{"compound": "α-Al2O3", "space_group": "R-3c", "system": "complex of a substitutional C impurity at the Al site and a substitutional Si impurity at the Al site, charge +1, spin 1/2, about C3 symmetry, nucleus: Al with 6 O at 1.82 to 2.17 Å, 3.0 Å from the atom with the most spin, mean of 3 alike", "method": "DD-PBE0 on HSE06 geometries", "remark": "the isotropic part lacks core polarization", "isotropic component of the aluminum-27 hyperfine interaction [MHz]": 5.22, "axial part b of the aluminum-27 hyperfine interaction (A∥ = A_iso + 2b) [MHz]": 1.14}
{"compound": "AlN", "system": "complex of a substitutional Hf impurity at the Al site and an Al vacancy, charge +1, spin 3/2, about Cs symmetry, nucleus: Al with 4 N at 1.87 to 1.88 Å, 1.88 Å from the atom with the most spin, mean of 2 alike", "method": "PBEsol on HSE06 geometries", "remark": "the ground state is unsure; the isotropic part lacks core polarization", "isotropic component of the aluminum-27 hyperfine interaction [MHz]": -8.43, "axial part b of the aluminum-27 hyperfine interaction (A∥ = A_iso + 2b) [MHz]": 0.34}